According to rev-vdW-DF2, Ni(tmeda)Cl adsorbed on Al/Ni-terminated NiAl(110) (tmeda: tetramethylethylenediamine) (remark: some starts fell apart, so it may be short-lived) has a shortest bond from adsorbate Ni to surface Al of 2.31 Å, a shortest bond from adsorbate Ni to surface Ni of 2.55 Å, a shortest bond from adsorbate N to surface Al of 2.28 Å, a shortest bond from adsorbate Cl to surface Ni of 2.35 Å, a longest C-N bond length within the adsorbate of 1.49 Å and a C-C bond length within the adsorbate of 1.52 Å.